Simulation summary

| crystal | symmetry | method | surface energy [J/m2] |
|---|---|---|---|
| Nb1 Ti2 V1(112) | No. 44 | r2SCAN | 2.11 |